1. monoclinic Sc4S7O (Cm, #8): r²SCAN hole effective mass mh* harmonically averaged over directions 0.772 m_e, maximum zone-centre phonon frequency ω_max of the modelled cell 684.8 cm-1, alloy formation enthalpy from the C2/m parent compounds ScO2 and ScS2 84.35 meV/atom